Simulation summary

[DFT-r2SCAN] amorphous indium gallium oxide with an atomic In:Ga ratio of 2:1, In atom (bonded to 6 O; 3.38 Å from the defect) (the lower in shift of 2 such) at an O vacancy (charge 0; the missing O was bonded to 2 In and 1 Ga; nearest metals In at 1.7 Å, Ga at 1.9 Å, In at 2.4 Å, In at 3.4 Å and In at 3.4 Å) (remark: not checked against measurements; a learned potential made the glass; it may ionize in a larger cell; with the core hole its sign may differ): initial-state In 1s binding-energy shift (relative to its element's mean in the defect-free film) = -0.40 eV, initial-state In 1s binding-energy shift (relative to the same atom without the defect) = -0.17 eV